Computed values

DFT (r2SCAN) predicts that CaSnF₆ in Fm3̄m has a magnetic moment of 0.00 μB per atom.
r2SCAN+rVV10 gives Rb2TeO3 in C2/m a magnetic moment of 0.00 μB per atom.